Calculated properties

## ordinary bond between two Si atoms close to where nitrided SiO$_{2}$ meets the (001) face of silicon, 1.2 Å into the Si from interface 1, total charge 0, reaction: Si-Si + NH3 → Si-NH2 + H-Si
HSE results
remark: one path at one site in one model; not checked against measurements
energy of the initial state with respect to the neutral site plus free NH$_{3}$: 0.22 eV
energy of the transition state with respect to the neutral site plus free NH$_{3}$: 2.36 eV
energy of the final state with respect to the neutral site plus free NH$_{3}$: 0.94 eV